TaGeW2Si2 (space group Amm2) (pressure: 5 GPa) was studied in PBEsol, where its computed bandgap energy equals 0.00 eV.